At the r2SCAN meta-GGA level, calcium- and tin-codoped wurtzite AlN, with 4.17% and 4.17% of cation sites occupied, respectively (zero pressure, one Al44Ca2Sn2N48 SQS) (remark: not checked against measurements) shows a lattice constant a of 3.151 Å and a lattice constant c of 5.037 Å.
At the r2SCAN meta-GGA level, vacant O site near the boundary between non-crystalline Al2O3 and non-crystalline In3GaZn2O8 (at a depth of 3.2 Å in amorphous Al2O3 from interface 1, 3-fold coordinated by Al) (remark: one site in one model; one charge is only metastable; not converged with the cell's size; a lower structure may be missing; the same calculation in HSE06 missed its lab check) shows a transition level above valence band of amorphous In3GaZn2O8 (+2/+1) of 3.50 eV and a transition level above valence band of amorphous In3GaZn2O8 (+2/0) of 2.70 eV.